According to PBEsol, the tetragonal (P42/nmc) phase of HfO2 with cation-site Al on 6.25% of cation sites and anion-site F on 3.12% of anion sites (stress-free, one quasi-random Hf30Al2O62F2 cell) (remark: not checked against measurements) has a smallest pseudocubic lattice constant of 5.032 Å, a pseudocubic lattice parameter b_pc, with a_pc ≤ b_pc ≤ c_pc of 5.041 Å and a largest of the three pseudocubic cell lengths of 5.179 Å.

According to r²SCAN+rVV10, tetragonal (P42/nmc) Hf0.5Zr0.5O2 with Mg on 9.38% of the cation sites and compensating vacancies on 4.69% of the O sites (stress-free, one quasi-random Zr15Hf14Mg3O61 cell) (remark: not checked against measurements) has a smallest pseudocubic lattice constant of 5.059 Å, a pseudocubic lattice parameter b_pc, with a_pc ≤ b_pc ≤ c_pc of 5.061 Å and a largest of the three pseudocubic cell lengths of 5.111 Å.

At the LDA level, the tetragonal P42/nmc phase of ZrO2 with Sc on 6.25% of the cation sublattice, 1.56% of O sites vacant for charge compensation and a further 1.56% vacant without compensation (stress-free, one quasi-random Zr30Sc2O62 cell) (remark: not checked against measurements) shows a smallest pseudocubic lattice constant of 5.025 Å, a pseudocubic lattice parameter b_pc, with a_pc ≤ b_pc ≤ c_pc of 5.025 Å and a largest of the three pseudocubic cell lengths of 5.091 Å.

At the PBEsol level, monoclinic (P21/c) ZrO2 with Y on 12.5% of the cation sites, Ge on 6.25% of the cation sites and compensating vacancies on 3.12% of the O sites (stress-free, one quasi-random Zr26Y4Ge2O62 cell) (remark: not checked against measurements) shows a smallest pseudocubic lattice constant of 5.152 Å, a pseudocubic lattice parameter b_pc, with a_pc ≤ b_pc ≤ c_pc of 5.183 Å and a largest of the three pseudocubic cell lengths of 5.352 Å.

At the r²SCAN+rVV10 level, the nonpolar orthorhombic Pbcn polymorph of HfO2 in which Y occupies 3.12% and Gd occupies 3.12% of the metal sites while vacancies on 1.56% of the O sites maintain electroneutrality (stress-free, one quasi-random Hf30YGdO63 cell) (remark: not checked against measurements) shows a smallest pseudocubic lattice constant of 4.962 Å, a pseudocubic lattice parameter b_pc, with a_pc ≤ b_pc ≤ c_pc of 5.200 Å and a largest of the three pseudocubic cell lengths of 5.643 Å.

At the r2SCAN level, t-phase ZrO2 (space group P42/nmc) with 6.25 cation% Ti (clamped to the polar phase's (001) plane at -3% biaxial strain, in its own lowest orientation, one quasi-random Zr30Ti2O64 cell) (remark: not checked against measurements) shows a smallest pseudocubic lattice constant of 4.901 Å, a pseudocubic lattice parameter b_pc, with a_pc ≤ b_pc ≤ c_pc of 5.129 Å and a largest of the three pseudocubic cell lengths of 5.293 Å.

At the PBEsol level, tetragonal Hf0.5Zr0.5O2 in P42/nmc with non-compensating O vacancies at 1.56% of the O sites (clamped to the polar phase's (001) plane at -2% biaxial strain, in its own lowest orientation, one quasi-random Hf16Zr16O63 cell) (remark: not checked against measurements) shows a smallest pseudocubic lattice constant of 4.934 Å, a pseudocubic lattice parameter b_pc, with a_pc ≤ b_pc ≤ c_pc of 5.136 Å and a largest of the three pseudocubic cell lengths of 5.185 Å.

At the r2SCAN level, HfO2 with the monoclinic P21/c structure and dual cation substitution by Lu (3.12%) and Nb (3.12%) (stress-free, one quasi-random Hf30LuNbO64 cell) (remark: not checked against measurements) shows a smallest pseudocubic lattice constant of 5.115 Å, a pseudocubic lattice parameter b_pc, with a_pc ≤ b_pc ≤ c_pc of 5.184 Å and a largest of the three pseudocubic cell lengths of 5.296 Å.

At the PBEsol level, antipolar orthorhombic (Pbca) HfO2 with V on 12.5% of the cation sites and compensating vacancies on 3.12% of the cation sites (stress-free, one quasi-random Hf27V4O64 cell) (remark: not checked against measurements) shows a smallest pseudocubic lattice constant of 4.943 Å, a pseudocubic lattice parameter b_pc, with a_pc ≤ b_pc ≤ c_pc of 5.036 Å and a largest of the three pseudocubic cell lengths of 5.189 Å.

According to HSE06, Hf0.5Zr0.5O2 with the monoclinic P21/c structure and dual cation substitution by La (12.5%) and W (6.25%) (stress-free, one quasi-random Hf13Zr13La4W2O64 cell) (remark: not checked against measurements; the monoclinic phase is strongly distorted) has a smallest pseudocubic lattice constant of 5.156 Å, a pseudocubic lattice parameter b_pc, with a_pc ≤ b_pc ≤ c_pc of 5.224 Å and a largest of the three pseudocubic cell lengths of 5.494 Å.

According to r²SCAN+rVV10, antipolar orthorhombic (Pbca) HfO2 with La on 3.12% of the cation sites, Sc on 3.12% of the cation sites and compensating vacancies on 1.56% of the O sites (stress-free, one quasi-random Hf30LaScO63 cell) (remark: not checked against measurements) has a smallest pseudocubic lattice constant of 4.998 Å, a pseudocubic lattice parameter b_pc, with a_pc ≤ b_pc ≤ c_pc of 5.072 Å and a largest of the three pseudocubic cell lengths of 5.231 Å.

According to r²SCAN+rVV10, non-polar orthorhombic (Pbcn) HfO2 with Zr on 50% of the cation sites, with the dopants filling adjacent cation planes in turn, normal to the polar phase's b axis (stress-free, Hf16Zr16O64 cell) has a smallest pseudocubic lattice constant of 4.952 Å, a pseudocubic lattice parameter b_pc, with a_pc ≤ b_pc ≤ c_pc of 5.204 Å and a largest of the three pseudocubic cell lengths of 5.691 Å.

At the LDA level, ZrO2 with the monoclinic P21/c structure and dual cation substitution by Y (6.25%) and Nb (6.25%) (clamped to the polar phase's (001) plane at +2% biaxial strain, in its own lowest orientation, one quasi-random Zr28Y2Nb2O64 cell) (remark: not checked against measurements) shows a smallest pseudocubic lattice constant of 5.114 Å, a pseudocubic lattice parameter b_pc, with a_pc ≤ b_pc ≤ c_pc of 5.124 Å and a largest of the three pseudocubic cell lengths of 5.321 Å.

At the PBEsol level, ZrO2 (Pca2₁) (clamped to the polar phase's (111) plane at +1% biaxial strain, in its own lowest orientation) (remark: not checked against measurements) shows a smallest pseudocubic lattice constant of 5.070 Å, a pseudocubic lattice parameter b_pc, with a_pc ≤ b_pc ≤ c_pc of 5.086 Å and a largest of the three pseudocubic cell lengths of 5.281 Å.

At the r²SCAN+rVV10 level, tetragonal (P42/nmc) ZrO2 with Y on 12.5% of the cation sites and compensating vacancies on 3.12% of the O sites (clamped to the polar phase's (111) plane at 0% biaxial strain, in its own lowest orientation, one quasi-random Zr28Y4O62 cell) (remark: not checked against measurements; the tetragonal cell is distorted, and is tetragonal only on average) shows a smallest pseudocubic lattice constant of 5.147 Å, a pseudocubic lattice parameter b_pc, with a_pc ≤ b_pc ≤ c_pc of 5.154 Å and a largest of the three pseudocubic cell lengths of 5.154 Å.

At the PBEsol level, ZrO2 in the tetragonal P42/nmc phase with 3.12% calcium and 6.25% tantalum substitution on the cation sublattice (stress-free, one quasi-random Zr29Ta2CaO64 cell) (remark: not checked against measurements) shows a smallest pseudocubic lattice constant of 5.067 Å, a pseudocubic lattice parameter b_pc, with a_pc ≤ b_pc ≤ c_pc of 5.080 Å and a largest of the three pseudocubic cell lengths of 5.173 Å.

At the r²SCAN+rVV10 level, HfO2 in the orthorhombic Pbcn structure with 3.12% In and 3.12% Ta substitution on the cation sublattice (stress-free, one quasi-random Hf30InTaO64 cell) (remark: not checked against measurements) shows a smallest pseudocubic lattice constant of 4.896 Å, a pseudocubic lattice parameter b_pc, with a_pc ≤ b_pc ≤ c_pc of 5.204 Å and a largest of the three pseudocubic cell lengths of 5.717 Å.

At the r2SCAN level, Sc-doped monoclinic Hf0.5Zr0.5O2 (P21/c) with Sc on 6.25% of cation sites and charge-compensating vacancies on 1.56% of O sites (clamped to the polar phase's (001) plane at -2% biaxial strain, in its own lowest orientation, one quasi-random Hf15Zr15Sc2O63 cell) (remark: not checked against measurements) shows a smallest pseudocubic lattice constant of 4.950 Å, a pseudocubic lattice parameter b_pc, with a_pc ≤ b_pc ≤ c_pc of 5.152 Å and a largest of the three pseudocubic cell lengths of 5.384 Å.

At the PBEsol level, Lu-doped monoclinic HfO2 (P21/c) with Lu on 12.5% of cation sites and charge-compensating vacancies on 3.12% of O sites (stress-free, one quasi-random Hf28Lu4O62 cell) (remark: not checked against measurements) shows a smallest pseudocubic lattice constant of 5.147 Å, a pseudocubic lattice parameter b_pc, with a_pc ≤ b_pc ≤ c_pc of 5.179 Å and a largest of the three pseudocubic cell lengths of 5.303 Å.

According to LDA, antipolar o-ZrO2 (Pbca) with 6.25% Y cation substitution compensated by 1.56% vacancies on the O sublattice (clamped to the polar phase's (111) plane at -2% biaxial strain, in its own lowest orientation, one quasi-random Zr30Y2O63 cell) (remark: not checked against measurements) has a smallest pseudocubic lattice constant of 4.970 Å, a pseudocubic lattice parameter b_pc, with a_pc ≤ b_pc ≤ c_pc of 5.026 Å and a largest of the three pseudocubic cell lengths of 5.179 Å.

According to r2SCAN, antipolar orthorhombic (Pbca) ZrO2 with Si on 12.5% of the cation sites, with the dopants clustered on neighbouring sites (stress-free, Zr28Si4O64 cell) (remark: not checked against measurements) has a smallest pseudocubic lattice constant of 5.014 Å, a pseudocubic lattice parameter b_pc, with a_pc ≤ b_pc ≤ c_pc of 5.065 Å and a largest of the three pseudocubic cell lengths of 5.222 Å.

According to PBEsol, antipolar orthorhombic (Pbca) Hf0.5Zr0.5O2 with Y on 6.25% of the cation sites and compensating vacancies on 1.56% of the O sites (clamped to the polar phase's (001) plane at -1% biaxial strain, in its own lowest orientation, one quasi-random Hf15Zr15Y2O63 cell) (remark: not checked against measurements) has a smallest pseudocubic lattice constant of 4.999 Å, a pseudocubic lattice parameter b_pc, with a_pc ≤ b_pc ≤ c_pc of 5.111 Å and a largest of the three pseudocubic cell lengths of 5.201 Å.

According to PBEsol, Hf0.5Zr0.5O2 in the tetragonal P42/nmc structure with Al replacing 6.25% of the cations, charge-balanced by vacancies on 1.56% of the O sites (clamped to the polar phase's (001) plane at +1% biaxial strain, in its own lowest orientation, one quasi-random Hf15Zr15Al2O63 cell) (remark: not checked against measurements; the tetragonal cell is distorted, and is tetragonal only on average) has a smallest pseudocubic lattice constant of 5.055 Å, a pseudocubic lattice parameter b_pc, with a_pc ≤ b_pc ≤ c_pc of 5.065 Å and a largest of the three pseudocubic cell lengths of 5.283 Å.

At the PBEsol level, the tetragonal (P42/nmc) phase of HfO2 with cation-site Ta on 3.12% of cation sites and anion-site N on 1.56% of anion sites (stress-free, one quasi-random Hf31TaO63N cell) (remark: not checked against measurements; the tetragonal cell is distorted, and is tetragonal only on average) shows a smallest pseudocubic lattice constant of 5.052 Å, a pseudocubic lattice parameter b_pc, with a_pc ≤ b_pc ≤ c_pc of 5.081 Å and a largest of the three pseudocubic cell lengths of 5.198 Å.

At the PBEsol level, HfO2 with the monoclinic P21/c structure and dual cation substitution by La (9.38%) and P (9.38%) (stress-free, one quasi-random Hf26La3P3O64 cell) (remark: not checked against measurements) shows a smallest pseudocubic lattice constant of 5.141 Å, a pseudocubic lattice parameter b_pc, with a_pc ≤ b_pc ≤ c_pc of 5.232 Å and a largest of the three pseudocubic cell lengths of 5.358 Å.

According to r2SCAN, tetragonal (P42/nmc) ZrO2 with Al on 6.25% of the cation sites and Ta on 6.25% of the cation sites (stress-free, one quasi-random Zr28Al2Ta2O64 cell) (remark: not checked against measurements) has a smallest pseudocubic lattice constant of 5.067 Å, a pseudocubic lattice parameter b_pc, with a_pc ≤ b_pc ≤ c_pc of 5.076 Å and a largest of the three pseudocubic cell lengths of 5.268 Å.

According to HSE06, ZrO2 in the tetragonal P42/nmc structure with Pb replacing 6.25% of the cations, charge-balanced by vacancies on 3.12% of the O sites (stress-free, one quasi-random Zr30Pb2O62 cell) (remark: not checked against measurements; the tetragonal cell is distorted, and is tetragonal only on average) has a smallest pseudocubic lattice constant of 5.109 Å, a pseudocubic lattice parameter b_pc, with a_pc ≤ b_pc ≤ c_pc of 5.158 Å and a largest of the three pseudocubic cell lengths of 5.158 Å.

According to r²SCAN+rVV10, tetragonal (P42/nmc) ZrO2 with Ca on 9.38% of the cation sites and compensating vacancies on 4.69% of the O sites (stress-free, one quasi-random Zr29Ca3O61 cell) (remark: not checked against measurements) has a smallest pseudocubic lattice constant of 5.106 Å, a pseudocubic lattice parameter b_pc, with a_pc ≤ b_pc ≤ c_pc of 5.125 Å and a largest of the three pseudocubic cell lengths of 5.152 Å.

At the r²SCAN+rVV10 level, antipolar o-HfO2 (Pbca) with 6.25% Sc cation substitution compensated by 1.56% vacancies on the O sublattice (clamped to the polar phase's (001) plane at -3% biaxial strain, in its own lowest orientation, one quasi-random Hf30Sc2O63 cell) (remark: not checked against measurements) shows a smallest pseudocubic lattice constant of 4.868 Å, a pseudocubic lattice parameter b_pc, with a_pc ≤ b_pc ≤ c_pc of 5.067 Å and a largest of the three pseudocubic cell lengths of 5.262 Å.

At the r²SCAN+rVV10 level, antipolar o-HfO2 (Pbca) with 3.12% Ca cation substitution compensated by 1.56% vacancies on the O sublattice (clamped to the polar phase's (001) plane at +2% biaxial strain, in its own lowest orientation, one quasi-random Hf31CaO63 cell) (remark: not checked against measurements) shows a smallest pseudocubic lattice constant of 4.928 Å, a pseudocubic lattice parameter b_pc, with a_pc ≤ b_pc ≤ c_pc of 5.122 Å and a largest of the three pseudocubic cell lengths of 5.340 Å.

According to PBEsol, non-polar orthorhombic (Pbcn) HfO2 with Al on 6.25% of the cation sites and compensating vacancies on 1.56% of the O sites, with the dopants filling adjacent cation planes in turn, normal to the polar phase's c axis (stress-free, Hf30Al2O63 cell) (remark: not checked against measurements) has a smallest pseudocubic lattice constant of 4.885 Å, a pseudocubic lattice parameter b_pc, with a_pc ≤ b_pc ≤ c_pc of 5.174 Å and a largest of the three pseudocubic cell lengths of 5.686 Å.

At the r²SCAN+rVV10 level, tetragonal (P42/nmc) Hf0.5Zr0.5O2 with Al on 3.12% of the cation sites, Y on 3.12% of the cation sites and compensating vacancies on 1.56% of the O sites (stress-free, one quasi-random Hf15Zr15AlYO63 cell) (remark: not checked against measurements) shows a smallest pseudocubic lattice constant of 5.072 Å, a pseudocubic lattice parameter b_pc, with a_pc ≤ b_pc ≤ c_pc of 5.073 Å and a largest of the three pseudocubic cell lengths of 5.182 Å.